Simulation summary

formula; symmetry; theory; result
triclinic CoFe3Li3O8; P1; r²SCAN+U; "largest atom-resolved magnetic moment 3.67 Bohr magnetons; saturation magnetisation μ_0M_s 0.00 T; magnetic energy difference ΔE = E_other − E_FM (lowest-energy other order) -369 meV per magnetic atom"
tetragonal FeO6OsPb2; I4mm; DFT-PBE; formation energy per atom -1.08 eV per atom